Task: estimate the DFT-PBEsol result for USn (P4/mmm).
Answer: volume 22.6 Å^3/atom

Q: What does DFT-r2SCAN give for Ga$_{2}$Sr$_{3}$S$_{6}$ (No. 139)?
A: The volume is 24.0 Å^3/atom.